DFT results

1. I atom transfer from adsorbed SiI2CH3 to the Si-terminated Mo5Si3(110) surface, leaving SiICH3*: harmonic transition-state theory on optB88-vdW//rev-vdW-DF2 (remark: the same calculation in rev-vdW-DF2 missed its lab check on barriers) log₁₀ of the forward rate constant k_f (s⁻¹) at 200 °C 10.7, log₁₀ of the forward rate constant k_f (s⁻¹) at 300 °C 11.0, log₁₀ of the forward rate constant k_f (s⁻¹) at 400 °C 11.2, base-10 logarithm of the per-site reverse rate constant in s⁻¹ at 300 °C and unit coverages 0.7
2. amorphous Ga-Zn oxide (Ga:Zn = 1:1), Ga atom (bonded to 4 O; 3.13 Å from the defect) at an O vacancy holding one H (charge +1; as H on metal; the missing O was bonded to 2 Ga and 1 Zn; nearest metals Ga at 1.8 Å, Zn at 2.0 Å, Ga at 3.1 Å, Ga at 3.5 Å and Zn at 3.6 Å): LAK on r2SCAN geometries (remark: such values missed their lab check; a learned potential made the glass; the sign means little, as η is near 1) ⁷¹Ga NMR quadrupolar coupling parameter C_Q -16.9 MHz
3. clean monoclinic ZrO2(001), ordered monolayer of the phosphonic acid C6H7O3P (R-PO(OH)2 → RPO3H* + H*, R = phenyl, H* on a surface anion), areal density 3.73 nm⁻², 1-molecule supercell: BEEF-vdW on rev-vdW-DF2 geometries (remark: not checked against measurements; the surface may rebuild to a lower form; includes a rearrangement of the surface) SAM formation energy per molecule vs the unfunctionalized surface and gas-phase precursor (negative if exothermic) -2.56 eV
4. AlN (wurtzite), Ga content 12.5% and Y content 12.5% of cation sites, unstressed, one Al36Ga6Y6N48 SQS, uniform polarity inversion across the flat-layer hexagonal state: r2SCAN meta-GGA (remark: the same calculation in r2SCAN+rVV10 missed its lab check; real films switch at far lower fields) intrinsic coercive field for forward switching, from the steepest slope of the energy path 30.1 MV/cm, intrinsic coercive field from the maximum slope of the switching path, backward 30.2 MV/cm